gas-phase ion-pair formation e⁻ + AlMe2(NH3) → AlMe(NH3)⁺ + CH3⁻ + e⁻ | ωB97M-V//ωB97X-D3(BJ) (remark: not checked against measurements) | thermochemical threshold energy at 0 K 8.44 eV
otherwise clean germanium (001)-(2×1) surface, reaction GeH3* → GeH2* + H* (decomposition of an adsorbed fragment; the group's H moves to a surface Ge atom that is three or more bonds from its site, and its Ge atom bonds to a surface Ge atom that is two bonds from its site) at the two atoms of one dimer (Ge-GeH3 and Sn-H), 2.56 nm² surface cell | r2SCAN+rVV10 (remark: the saddle covers only part of the step) | H-Ge distance at the transition state (a bond that the reaction forms) 1.62 Å | Ge-Ge distance at the transition state (a bond that the reaction forms) 4.26 Å | Ge-H distance at the transition state (a bond that the reaction breaks) 2.48 Å | lower bound on the transition state's imaginary frequency 225 cm-1
gas-phase dissociative ionization e⁻ + SiH2Me → SiH2⁺ + CH3 + 2 e⁻ | PBE0-D3(BJ)//ωB97X-D3(BJ) (remark: not checked against measurements) | thermochemical threshold energy at 0 K 11.86 eV
monoanion [Cu(C2H3O2)(OH)]⁻ in water solution, linear, singlet, ligand bound by 1 carboxyl O; ligand, in any protonation state: acetate | B3LYP-D4/C-PCM with 12 explicit outer waters | mean bond length from Cu to the ligand's carboxyl O 1.890 Å | mean bond length from Cu to hydroxide 1.856 Å | number of hydrogen bonds donated to the outer waters 1 | number of hydrogen bonds accepted from the outer waters 6
gas-phase ion-pair formation e⁻ + BH3(PMe3) → BH2(PMe3)⁺ + H⁻ + e⁻ | r2SCAN-D4//ωB97X-D3(BJ) (remark: not checked against measurements) | thermochemical threshold energy at 0 K 9.09 eV
HfO2 on SiO2/Si(110), Si atom (bonded to 4 Si at 2.35 to 2.36 Å; 6.4 Å into the Si from the Si/SiO2 interface at the channel's upper face) in a stack | DFT-HSE06 (remark: one small model of the interface) | intrinsic-atomic-orbital (IAO) charge of Si (ground state) 0.00 e
surface reaction CCCHCHCC_ads → CHCHCC_ads + C2_ads over Mo(321) | rev-vdW-DF2 (remark: not checked against measurements) | reaction energy (each species adsorbed separately) -0.43 eV
β-Si3N4(0001) with NH2 and NH coverages of 6.0 and 6.0 nm⁻², band of the C-H stretch of CH3 bonded to O (mixed with the antisymmetric C-H stretch of CH3 bonded to O; one mode per cell) at the reacting site after the step N-H* + Hf(OMe)4 → N-Hf(OMe)3* + MeOH, cell area 1.5 nm² | rev-vdW-DF2 (remark: the product may have lower forms) | mean length of the stretching bonds 1.109 Å
crystalline germanium (Fd-3m) doped to 1.4×10²¹ cm⁻³ with substitutional antimony (3.12 atomic percent), periodically doped with neutral impurities, r2SCAN cell parameters from before doping, excluding SOC, CB edge read at the L point | DFT-r2SCAN (remark: not checked against measurements; the sampled k-points may miss some valleys) | Fermi level above the conduction band edge (undoped host with as many electrons in jellium) 0.523 eV
aqueous oxidation of the Si-Si bond of SiF-Si under the dimer of a nine-atom cage cut from Si(100) and capped with H (a cluster model of silicon) by H2O2, multistep oxidation in 1 M etchant with 3 extra explicit solvent waters | ωB97M-V/SMD//B3LYP-D4 (remark: this method missed its lab check) | gas-phase electronic part of the Gibbs energy barrier at 25 °C 25.8 kJ/mol | continuum solvation part of the Gibbs energy barrier at 25 °C 3.5 kJ/mol | zero-point part of the Gibbs energy barrier at 25 °C -2.0 kJ/mol | thermal enthalpy part of the Gibbs energy barrier at 25 °C -1.5 kJ/mol | entropic (-TΔS) part of the Gibbs energy barrier at 25 °C 58.8 kJ/mol
elementary step Ta(NH)Br* → TaNBr* + H* on the N-terminated (10-11) surface of ε-phase TaN | r2SCAN+rVV10//rev-vdW-DF2 (remark: the same calculation in rev-vdW-DF2 missed its lab check) | activation barrier from the adsorbed reactant 0.86 eV
In2O3 with an amorphous structure, In atom (neighbours O at 2.10, 2.18, 2.22 and 2.32 Å; H at 1.78 Å; nearest metal In at 3.27 Å; 1.77 Å from the defect) at an O vacancy holding one H (charge +1; as H on metal; the missing O was bonded to 4 In; nearest metals In at 1.8 Å, In at 2.6 Å, In at 2.6 Å, In at 3.6 Å and In at 3.6 Å) | LAK on r2SCAN geometries (remark: such values missed their lab check, which had only other elements; a learned potential made the glass; includes a lasting rearrangement of the glass) | quadrupole coupling C_Q of ¹¹⁵In -315 MHz | field-gradient asymmetry η 0.22
bare (110)-oriented tungsten surface, Cl atom (bonded to 3 W of the surface) of reacted MoO2Cl2 (split into ClMoO2 (on W) and Cl (on W)), adsorbate coverage of 0.88 per nm² | r2SCAN+rVV10 (remark: other products may be lower) | shortest bond length Cl-W (to the surface) 2.50 Å | longest bond length Cl-W (to the surface) 2.64 Å | height above the adsorbate-free surface's top heavy atom 2.0 Å
silyl-transfer reaction SiHCl3 + SiH4 → SiH3SiCl3 + H2 in the gas phase | ωB97X-D3(BJ) | Si-Si distance (new bond in the first product) 2.31 Å | Si-Si Mayer bond order (new bond in the first product) 0.94 | Hirshfeld charge on the Si at the reaction site in the first product 0.26 e | H-H distance (new bond in the second product) 0.76 Å | H-H Mayer bond order (new bond in the second product) 1.00
TaSi2 (P6_222, No. 180), cobalt dopant on a silicon site (CoSi) | optB86b-vdW on r2SCAN geometries | magnetic moment of Co 0.3 μB
amorphous Ga-Zn oxide (Ga:Zn = 5:1), O atom (bonded to 3 Ga; 2.81 Å from the defect) at interstitial H (charge -1; as H on metal; nearest metals Ga at 1.5 Å, Ga at 1.8 Å, Ga at 3.0 Å, Ga at 3.1 Å and Ga at 3.2 Å) | DFT-r2SCAN (remark: such values missed their lab check; a learned potential made the glass; usually not the lowest form at this charge) | quadrupole coupling C_Q of ¹⁷O 4.66 MHz | field-gradient asymmetry η 0.85
(-111)-oriented monoclinic HfO2 after surface hydroxylation (2.3 × 10¹⁴ terminal and 2.3 × 10¹⁴ bridging OH groups/cm²), surface O atom (bonded to H and 2 Hf; 0.3 Å below the adsorbate-free surface's top heavy atom) beside the adsorbed product of the step O-H* + Ru(EtCp)2 → O-Ru(EtCp)* + EtCpH, adsorbate coverage of 0.76 per nm² | PBEsol ΔSCF on r2SCAN+rVV10 geometries (remark: its lab check passed, but had no case like this; the product may have lower forms) | core-level O 1s binding energy (from the vacuum level of the adsorbate-free surface, calibrated to one measured line) 536.33 eV | core-level O 1s binding-energy shift (relative to the substrate's own line) 0.99 eV
bare Ru(0001) against SiOCH (modelled by methylated amorphous SiO2 with 2.8 Si-CH3 and 1.4 OH per nm²), initial uptake of tricarbonyl(trimethylenemethane)ruthenium after the inhibitor 3-hexyne (100 Pa; a layer with a one-molecule gap in each cell wherever it stays), precursor supplied at 10 Pa | transition-state theory on optB88-vdW//r2SCAN+rVV10 (no better than guessing on published processes) (remark: r2SCAN+rVV10 missed its lab check on sticking probabilities; first steps on ideal surfaces, not a film's selectivity; one patch of a glass that a learned potential made; the slab may have a lower form; this approach missed its lab check on selectivity; uptake on Ru(0001) is rough; uptake on SiOCH may be too low) | log10 of the uptake rate on Ru(0001) over that on SiOCH (150 °C) -6.9
4L-WS2 in the AbA-BcB-CbC-BaB configuration, registry given bottom first, anions in caps | rev-vdW-DF2 (remark: not checked against measurements) | valence band maximum relative to the vacuum above -5.446 eV | conduction band minimum relative to the vacuum above -4.331 eV
titanium-doped HfO2 in the polar Pca2_1 phase, Ti on 6.25% of cation sites, (111) film, -2% biaxial strain, Hf30Ti2O64 SQS cell, single domain, axis 1 = long axis, axis 3 ∥ P (fluorite reference) | DFT (LDA) (remark: not checked against measurements) | elastic constant C11 472 GPa | elastic constant C22 430 GPa | elastic constant C33 398 GPa | elastic constant C23 148 GPa | elastic constant C13 154 GPa | elastic constant C12 201 GPa
Hf2Si (I4/mcm, No. 140), exchange of a host Hf atom with a neighboring Hf vacancy, 3.3 Å hop along (-0.31, 0, -0.5) in fractional coordinates | r2SCAN + a wind-force scattering model (remark: this method missed its lab check; its sign is often wrong in transition metals) | electron-wind coefficient K, the wind's effective charge times the resistivity (negative if pushed along the electron flow) (current along the jump) -84 μΩ cm | electron-wind coefficient K, the wind's effective charge times the resistivity (negative if pushed along the electron flow) (current along c) 102 μΩ cm | electron-wind coefficient K, the wind's effective charge times the resistivity (negative if pushed along the electron flow) (current across c) -378 μΩ cm
Ru (0001), bare, full inhibitor layer of C6H6 (bound by C6H6 → C6H6*), 1.57 nm² supercell, coverage of 2.5 molecules/nm² | optB88-vdW//r2SCAN+rVV10 (remark: r2SCAN+rVV10 missed its lab check on layers' densities and losses) | mean reaction energy per molecule -1.84 eV | reaction energy of putting back the most weakly held molecule -1.54 eV
dissociation of adsorbed CH2CCH into adsorbed CH2C and adsorbed CH on the Ru/Si-terminated (110) surface of CsCl-type RuSi | harmonic transition-state theory on optB88-vdW//rev-vdW-DF2 (remark: the same calculation in rev-vdW-DF2 missed its lab check on barriers) | log10 of the forward rate constant in s⁻¹ (200 °C) 3.8 | log10 of the forward rate constant in s⁻¹ (300 °C) 5.5 | log10 of the forward rate constant in s⁻¹ (400 °C) 6.6 | log10 of the backward rate constant in s⁻¹ (300 °C, per site at unit coverages) 5.3
interstitial Pd inside the layer in free-standing monolayer 2H-MoS2 | dielectric-dependent range-separated hybrid r2SCAN (remark: the same atoms are lower as another defect; such values missed their lab check) | transition level above valence band (+2/+1) 0.18 eV | transition level below conduction band (+2/+1) 2.57 eV | transition level relative to the vacuum level (+2/+1) -6.47 eV | transition level above valence band (+1/0) 1.12 eV | transition level below conduction band (+1/0) 1.64 eV | transition level relative to the vacuum level (+1/0) -5.54 eV
amorphous phase of In-Ga-Zn-O with 2:1:2 cation stoichiometry, O atom (neighbours Zn at 1.98 Å (which has 4 O), In at 2.05 Å (4 O), Zn at 2.10 Å (4 O), In at 2.12 Å (6 O)), undefected host, quenched structure no. 2, broadening width 1 eV, energies corrected to reproduce the experimental peak in ZnO | LAK with a full core hole on r2SCAN geometries (remark: not checked against measurements; a learned potential made the glass) | peak cross-section of the O K-edge absorption (1st of 2 peaks) 1.06 Mb | peak cross-section of the O K-edge absorption (2nd of 2 peaks) 0.75 Mb
N-doped Si (Fd-3m, 7.7×10²⁰ cm⁻³, 1.56 at.% substitutional N), neutral dopants in a periodic supercell, lattice constants fixed at the undoped r2SCAN values, 3m site symmetry, without SOC | DFT-r2SCAN (remark: not checked against measurements; another form is close in energy, and other methods may prefer it) | shift of the valence band edge on doping (aligned at the host's cores) -0.032 eV | spectral weight kept by the valence band edge 89 % | share of the valence band edge on N 2.0 % | spin splitting of the valence band edge (minority minus majority) -0.013 eV | shift of the conduction band edge on doping (aligned at the host's cores) -0.052 eV | spectral weight kept by the conduction band edge 51 %
amorphous InGaO_x (In/Ga = 1/1), O atom (of a hydroxyl; neighbours Ga at 1.86 Å (which has 4 O), In at 2.14 Å (5 O); H at 1.038 Å; 1.04 Å from the defect) at interstitial H (charge +1; as a hydroxyl; nearest metals Ga at 2.4 Å, In at 2.7 Å, Ga at 2.8 Å, In at 2.9 Å and In at 3.1 Å), broadening of 1 eV, energy axis shifted so the ZnO peak matches experiment | r2SCAN with a full core hole (remark: such values missed their lab check; a learned potential made the glass; includes a lasting rearrangement of the glass) | onset of the O K-edge absorption (where the cross-section reaches 0.25 Mb) 532.92 eV | centroid of the O K-edge absorption (over 528 to 548 eV) 539.77 eV | peak energy of the O K-edge absorption (1st of 4 peaks) 534.7 eV | peak energy of the O K-edge absorption (2nd of 4 peaks) 537.6 eV | peak energy of the O K-edge absorption (3rd of 4 peaks) 540.5 eV | peak energy of the O K-edge absorption (4th of 4 peaks) 543.8 eV
gas-phase ion-pair formation e⁻ + 4-MeOC6H4NH2 → C7H8NO⁺ (SMILES COc1ccc([NH])cc1) + H⁻ + e⁻, parent molecule: 4-methoxyaniline | PBE0-D3(BJ)//ωB97X-D3(BJ) (remark: not checked against measurements) | thermochemical threshold energy at 0 K 10.18 eV
the gas-phase reaction PH2(OiPr) → PH2 + OiPr | a collision-limit estimate on ωB97M-V//PBE0-D3(BJ) (remark: not checked against measurements) | log10 of an upper bound on the high-pressure rate constant in s⁻¹ (200 °C) -18.6 | log10 of an upper bound on the high-pressure rate constant in s⁻¹ (300 °C) -12.1 | log10 of an upper bound on the high-pressure rate constant in s⁻¹ (400 °C) -7.5
gaseous SbO2, name: antimony dioxide | ωB97M-V//ωB97X-D3(BJ) | O 2p share of the extra electron's orbital in the relaxed anion 76 % | Sb 5s share of the extra electron's orbital in the relaxed anion 11 % | Sb 5p share of the extra electron's orbital in the relaxed anion 8 % | share of the extra electron's orbital in the relaxed anion that lies outside the free atoms' occupied shells 5 % | root-mean-square radius of the extra electron's orbital in the relaxed anion 1.9 Å
reaction NH2* + O* → NH* + OH* on Si-terminated tetragonal MoSi2(112) | r2SCAN+rVV10//rev-vdW-DF2 (remark: the same calculation in rev-vdW-DF2 missed its lab check; a much lower path may exist) | activation barrier from the separately adsorbed reactants 1.16 eV
gaseous Al(allyl), name: (allyl)aluminium | r2SCAN-D4//ωB97X-D3(BJ) (remark: not checked against measurements) | vertical ionization energy 7.89 eV | adiabatic ionization energy (the cation is rearranged) 7.56 eV